First-principles data

DD-RSH-CAM run on CdI2-type hafnium disulfide, substitutional As on the Hf site (remark: may be too shallow; a less sure level; this method missed its lab check) finished: transition level above valence band (0/-1) = 0.51 eV, transition level below conduction band (0/-1) = 1.53 eV
CCSD(T)//ωB97X-D3(BJ) run on ionizing electron–molecule collision e + Zn(OH) → OH + Zn⁺ + 2e in the gas phase (remark: not checked against measurements) finished: thermochemical threshold energy at 0 K = 11.22 eV
HSE06 on r²SCAN geometries run on non-crystalline In–Ga–Zn oxide with [In]:[Ga]:[Zn] = 1:3:6, Zn atom (bonded to 4 O; 2.61 Å from the defect) at an O vacancy holding one H (charge -1; as H on metal; the missing O was bonded to 1 Ga and 2 Zn; nearest metals Ga at 1.5 Å, Zn at 1.7 Å, Zn at 1.8 Å, Zn at 2.7 Å and Ga at 3.3 Å) (remark: such values missed their lab check; a learned potential made the glass; metals trap two of the electrons, and in HSE06 such forms are almost never as stable as charge +1) finished: quadrupole coupling C_Q of ⁶⁷Zn = 28.6 MHz
HSE06 run on HfZrO4 in Pc, La on Hf's site next to interstitial H, an ordered alloy, in its lowest form at each charge (remark: not checked against measurements) finished: lowest principal value of the elastic dipole (positive if it expands the crystal) (charge 0) = 17.2 eV, middle principal value of the elastic dipole (positive if it expands the crystal) (charge 0) = 21.6 eV, highest principal value of the elastic dipole (positive if it expands the crystal) (charge 0) = 22.9 eV
B2GP-PLYP-D3(BJ)//ωB97X-D3(BJ) run on gas-phase dissociative electron attachment e⁻ + SiBr(NMe2)2 → SiBr(NMe2)⁻ + NMe2 (remark: not checked against measurements) finished: thermochemical threshold energy at 0 K = 1.61 eV
r²SCAN+rVV10 run on methylated amorphous SiO2 with 2.8 × 10¹⁴ Si-CH3/cm² and 1.4 × 10¹⁴ OH/cm² (SiOCH model), reaction O-H* + WCl5 → O-WCl4* + HCl, slab cell with a surface area of 1.45 nm² (remark: one patch of a glass that a learned potential made; the slab may have a lower form) finished: Bader charge of the reacting H atom at the transition state = 0.52 e, Bader charge of the reacting W atom at the transition state = 2.39 e, Bader charge of the reacting Cl atom at the transition state = -0.49 e
HISS run on an O vacancy near the interface of monoclinic HfO2(001) on amorphous SiO2, 2.2 Å into the amorphous SiO2 from interface 1, total charge +1, reaction: among the atoms of Si-H-Si, a step that breaks Hf-O, Hf-O, Si-O, Si-O and Si-H and forms Si-Si and O-H (remark: one path at one site in one model; a more direct path may be much lower; may include a change elsewhere in the stack; the products have a lower arrangement; not checked against measurements) finished: reverse barrier = 1.40 eV
scalar-relativistic ωB97M-V run on an isolated pair of neutral Na and Kr atoms, lowest electronic state found, relative to the separate atoms (remark: not checked against measurements) finished: interaction energy (0.5 Å apart) = 831.9 eV, interaction energy (0.6 Å apart) = 489.9 eV, interaction energy (0.7 Å apart) = 289.5 eV, interaction energy (0.8 Å apart) = 176.3 eV, interaction energy (0.9 Å apart) = 113.0 eV, interaction energy (1 Å apart) = 76.34 eV
harmonic transition-state theory on optB88-vdW//rev-vdW-DF2 run on reaction ScCp3* + H* → ScCp2* + CpH* on Al/Sc-terminated Al3Sc(111) (remark: the same calculation in rev-vdW-DF2 missed its lab check on barriers; only an estimate, as no saddle converged) finished: log10 of the forward rate constant in s⁻¹ (200 °C, per site at unit coverages) = -6.7, log10 of the forward rate constant in s⁻¹ (300 °C, per site at unit coverages) = -3.3, log10 of the forward rate constant in s⁻¹ (400 °C, per site at unit coverages) = -0.9, log10 of the backward rate constant in s⁻¹ (300 °C, per site at unit coverages) = -1.2
ωB97X-D3(BJ) run on gaseous Zn(SiH3)2, name: bis(silyl)zinc finished: Hirshfeld charge on the Zn atom = 0.34 e, Hirshfeld charge on each silyl ligand = -0.17 e
PBE0-D3(BJ)//ωB97X-D3(BJ) run on gas-phase reaction e + CoF2 → CoF + F⁺ + 2e (remark: not checked against measurements; a ground state's spin is unsure) finished: thermochemical threshold energy at 0 K = 22.72 eV
RPBE ΔSCF on r²SCAN+rVV10 geometries run on bare Co(0001), C atom (in C6H6N; bonded to H and 2 C; one of 2 alike) of the adsorbed product of the step aniline → NHPh* + H* (aniline dissociates at a bond to H), coverage 1.19 per nm² (remark: its lab check passed, but had no case like this; the product may have lower forms) finished: core-level C 1s binding energy (from the Fermi level, calibrated to one measured line) = 284.60 eV
r²SCAN+rVV10 run on Al on N's site in free-standing monolayer h-BN (remark: a further charge may be stable) finished: most stable charge with Fermi level in mid gap = 0.00 e
PBE0-D3(BJ)//ωB97X-D3(BJ) run on Rh(C2H4)⁻ + CO channel of dissociative attachment to Rh(C2H4)(CO) in the gas phase (remark: not checked against measurements) finished: thermochemical threshold energy at 0 K = 1.41 eV
r2SCAN run on wurtzite GaN in P63mc, Mn on Ga's site next to a vacancy of Ga, net spin 1 μB at charge +2 and 2 μB at charge +1 (remark: the spin is unsure; may be a broken-symmetry spin state; such values missed their lab check) finished: emission width at 0 K (electron capture at charge +2) = 0.32 eV
r²SCAN molecular dynamics run on clean Ru(0001), one impact of a neutral 25 eV Ar atom, incident perpendicular to a 0 K slab, targeted 0.1 Å from the uppermost Ru atom, undeflected path passing 0.10 Å from a top Ru atom and 1.48 Å from one 2.0 Å below the top (remark: one trajectory, not a mean) finished: greatest depth of the Ar (below the host's highest atom, negative above it) = -1.37 Å, closest approach of the projectile to any Ru atom = 1.48 Å, greatest recoil energy of any of the slab's Ru atoms = 14.89 eV
HSE06 on r²SCAN geometries run on low-density amorphous InGaZnO4 (4.75 g/cm³), O atom (bonded to 1 In, 1 Ga and 1 Zn; to 2 In and 1 Ga without the defect; 1.79 Å from the defect) at an O vacancy (charge +2; the missing O was bonded to 1 In, 1 Ga and 1 Zn; nearest metals Zn at 1.9 Å, In at 2.2 Å, Ga at 2.5 Å, Ga at 3.2 Å and Ga at 3.3 Å) (remark: such values missed their lab check; a learned potential made the glass) finished: quadrupole coupling C_Q of ¹⁷O = 5.96 MHz
PW6B95-D3(BJ)//ωB97X-D3(BJ) run on gas-phase reaction Hf(N(CH3)2)3Cp + HOSiH2OSiH2OH → Hf(OSiH2OSiH2OH)(N(CH3)2)2Cp + HN(CH3)2, second reactant: a molecular model of a pair of neighbouring silanols; surface modeled: silica (remark: not checked against measurements) finished: reaction enthalpy at 298 K = -125.9 kJ/mol
rev-vdW-DF2 run on substitutional defect Al_S in an unsupported 2H-WS2 sheet one monolayer thick (remark: such values missed their lab check) finished: transition level above valence band (-1/-2) = 2.36 eV, transition level below conduction band (-1/-2) = -0.50 eV, transition level relative to the vacuum level (-1/-2) = -3.56 eV
r²SCAN-D4//ωB97X-D3(BJ) run on gas-phase DI channel e⁻ + AlOF2 → 2e⁻ + AlOF⁺ + F (remark: not checked against measurements) finished: thermochemical threshold energy at 0 K = 15.25 eV
harmonic transition-state theory on RPBE//rev-vdW-DF2 run on splitting of CH3N(CH2)CH2CH2N(CH3)CH3* into CH3N(CH3)CH2CH2NCH3* and CH2* on the CoSi2(111) surface with silicon as the outermost layer finished: log10 of the forward rate constant in s⁻¹ (200 °C) = 8.1, log10 of the forward rate constant in s⁻¹ (300 °C) = 9.0, log10 of the forward rate constant in s⁻¹ (400 °C) = 9.7, log10 of the backward rate constant in s⁻¹ (300 °C, per site at unit coverages) = 3.0
rev-vdW-DF2//PBE0-D3(BJ) run on gas-phase reaction cyclo[C(CH2CH3)CH2CH2CH2CH2CH] → cyclo[C(CHCH2)CH2CH2CH2CH2CH] + H2 (remark: not checked against measurements) finished: reaction enthalpy at 298 K = 97.0 kJ/mol
r2SCAN run on amorphous Ga2O3, O atom (bonded to 3 Ga; 2.80 Å from the defect) at interstitial H (charge +1; as a hydroxyl; nearest metals Ga at 2.3 Å, Ga at 2.6 Å, Ga at 2.7 Å, Ga at 2.8 Å and Ga at 2.9 Å) (remark: not checked against measurements; a learned potential made the glass; includes a lasting rearrangement of the glass; without the cell's charged background, about 0.2 eV higher per unit of positive charge; with the core hole its sign may differ) finished: initial-state O 1s binding-energy shift (relative to its element's mean in the defect-free film) = 0.01 eV, initial-state O 1s binding-energy shift (relative to the same atom without the defect) = 0.04 eV
ωB97X-D3(BJ) run on gas-phase reaction Al(CH3CH(CH3)O)(CH3)2 + cyclo[NHSiH2NHSiH2] → Al(NHSiH2NHSiH2CH3)(CH3CH(CH3)O)(CH3), second reactant: a molecular model of a silazane ring of two Si; surface modeled: silicon nitride (remark: a structure keeps a stray imaginary mode) finished: activation entropy at 298 K and 1 bar (from separated reactants, singlet path) = -215.4 J/(mol K), zero-point contribution to the activation enthalpy (from separated reactants, singlet path) = 11.0 kJ/mol
RPBE//r²SCAN+rVV10 run on clean W(110), reaction SiMe3(NMe2) → C5H14NSi* + H* (by C-H scission; SiMe3(NMe2) = (dimethylamino)trimethylsilane), slab cell with a surface area of 1.13 nm² (remark: r2SCAN+rVV10 missed its lab check on barriers) finished: activation barrier (from the adsorbed state) = 0.53 eV, transition-state energy (relative to the separated reactants) = 1.07 eV
r²SCAN ΔSCF run on a-InGaO (In:Ga = 1:5), O atom (neighbours Ga at 1.84 Å (which has 4 O), Ga at 1.88 Å (5 O), Ga at 2.07 Å (5 O)), pristine, quenched model 1 (remark: not checked against measurements; a learned potential made the glass) finished: core-level O 1s binding-energy shift (relative to its element's mean in the defect-free film) = -0.58 eV
ωB97M-V//ωB97X-D3(BJ) run on reaction of Nb(CH3O)5 with SiH4 to form Nb(CH3O)4(SiH3) and CH3OH in the gas phase (remark: not checked against measurements) finished: reaction enthalpy at 298 K = 115.2 kJ/mol, Gibbs energy of reaction at 100 °C and 1 bar = 103.2 kJ/mol, Gibbs energy of reaction at 200 °C and 1 bar = 99.9 kJ/mol, Gibbs energy of reaction at 300 °C and 1 bar = 96.7 kJ/mol, Gibbs energy of reaction at 400 °C and 1 bar = 93.5 kJ/mol
PBE0-D3(BJ) run on gas-phase reaction Lu(OEt)3 → LuH(OEt)2 + MeCHO (remark: not checked against measurements; the saddle lies below the separated products) finished: activation enthalpy at 298 K (one step) = 134.9 kJ/mol, activation entropy at 298 K and 1 bar (one step) = -22 J/(mol K)
scalar-relativistic CCSD(T) run on Si–Rb pair (neutral atoms, isolated), lowest state found, E(AB) − E(A) − E(B) (remark: not checked against measurements) finished: interaction energy (0.3 Å apart) = 3931.3 eV, interaction energy (0.35 Å apart) = 2690.7 eV, interaction energy (0.4 Å apart) = 1929.1 eV, interaction energy (0.45 Å apart) = 1432.5 eV, interaction energy (0.5 Å apart) = 1074.5 eV, interaction energy (0.6 Å apart) = 605.9 eV
HSE06 on r²SCAN geometries run on non-crystalline In–Ga–Zn oxide with [In]:[Ga]:[Zn] = 1:1:2, In atom (neighbours O at 2.12, 2.15, 2.17, 2.22, 2.39 and 2.54 Å; nearest metal Zn at 2.87 Å; 4.62 Å from the defect) at an O vacancy (charge +1; the missing O was bonded to 1 In and 2 Zn; nearest metals Zn at 2.0 Å, Zn at 2.3 Å, In at 2.3 Å, Ga at 3.3 Å and Ga at 3.5 Å) (remark: a learned potential made the glass; it may ionize in a larger cell; this form is never the stable one in HSE06) finished: net s spin on the atom (in its PAW sphere) = 0.007 electrons, net p spin on the atom (in its PAW sphere) = 0.001 electrons, net d spin on the atom (in its PAW sphere) = 0.001 electrons
r²SCAN + transition-state theory with a kT/h prefactor run on an O vacancy near the interface of HfO2/SiO2 on Si(001), 0.3 Å into the Si from interface 1, the upper (001) face of Si against SiO2, total charge 0, reaction: Si-Si + H2O → Si-OH + H-Si (remark: one path at one site in one model; not checked against measurements) finished: log10 of the zero-point-corrected forward rate per second (at 125 °C) = -25.7, log10 of the zero-point-corrected forward rate per second (at 400 °C) = -9.7, log10 of the zero-point-corrected reverse rate per second (at 125 °C) = -6.8, log10 of the zero-point-corrected reverse rate per second (at 400 °C) = 1.5
rev-vdW-DF2 run on the reaction W(CH3)6* → W(CH3)5* + CH3* on Si-terminated tetragonal WSi2(112) finished: W-C distance in the transition state (breaking bond) = 2.34 Å, magnitude of the transition state's imaginary frequency (rigid slab) = 265 cm-1, net Bader charge on the adsorbate in the transition state = -0.02 e, zero-point correction to the forward barrier = -0.03 eV